Computed values

NiAs-type MgTe (space group P63/mmc), (11-20) surface, 6.3 Å film | PBEsol | surface energy σ: 0.56 J/m2
ordered GaAs<sub>0.4</sub>Sb<sub>0.6</sub>(100) (space group No. 119), 6.3 Å slab | PBEsol | electron affinity χ: 4.57 eV
V (space group Im-3m), Ti substituting for V, 1 in 32 | PBEsol | average DOS within approximately ±0.4 eV of the Fermi level: 1.611 states/eV per atom
alumina (Al<sub>2</sub>O<sub>3</sub>) (space group No. 60), In<sub>Al</sub> defect, on 1 of 16 sublattice sites | LDA (remark: doubtful: it includes the strain energy of another functional's geometry) | substitution energy: 4.80 eV
Sr<sub>2</sub>Pd<sub>2</sub>Ag(100) (space group No. 127), 7.4 Å slab | HSE06 | calculated electronic band gap: 0.00 eV
InAl<sub>3</sub>P<sub>2</sub>As<sub>2</sub>(11-20) (space group No. 160), 4.0 Å slab | HSE06 | average nearest-neighbour interatomic distance: 2.351 Å | z<sub>max</sub> − z<sub>min</sub> of the slab's atomic positions: 2.620 Å | minimum nearest-neighbour distance: 2.285 Å
Sr<sub>2</sub>Pd<sub>5</sub>Au<sub>5</sub> (space group No. 47), In<sub>Au</sub> defect (12-fold site), on 1 of 10 sublattice sites | PBEsol | substitution energy: -0.50 eV
PtPdTeSe<sub>3</sub>(010) (space group No. 7), 18.0 Å slab | r2SCAN | average DOS within approximately ±0.2 eV of the Fermi level: 0.372 states/eV per atom